Simulation summary

We ran r2SCAN+rVV10 on Hf$_{0.5}$Zr$_{0.5}$O$_2$ in the tetragonal P42/nmc phase with S at an anion-site fraction of 1.56% (no applied stress, one SQS realization with cell contents Hf$_{16}$Zr$_{16}$O$_{63}$S) and found that its Q$_{Bader}$(Hf), mean is 2.73 e, its Q$_{Bader}$(Zr), mean is 2.68 e, its Q$_{Bader}$(O), mean is -1.36 e and its Q$_{Bader}$(S), mean is -1.17 e.
We ran r2SCAN+rVV10 on Hf$_{0.5}$Zr$_{0.5}$O$_2$ (monoclinic, P21/c) with anion-site fractions of 3.12% N and 3.12% F (no applied stress, one SQS realization with cell contents Hf$_{16}$Zr$_{16}$O$_{60}$N$_2$F$_2$) and found that its Q$_{Bader}$(Hf), mean is 2.72 e, its Q$_{Bader}$(Zr), mean is 2.67 e, its Q$_{Bader}$(O), mean is -1.35 e, its Q$_{Bader}$(N), mean is -1.71 e and its Q$_{Bader}$(F), mean is -0.81 e.